DFT results

At the RPBE level, interstitial N next to a vacancy of Lu in Al3Lu [Pm-3m] (remark: not checked against measurements) shows a formation energy relative to the most stable N site in the extreme Al-rich limit, where a native defect has zero formation energy of 0.00 eV, a formation energy relative to the most stable N site in the extreme Lu-rich limit, where a native defect has zero formation energy of 2.31 eV and a ΔEf relative to the most stable N site (midpoint chemical potentials) of 1.03 eV.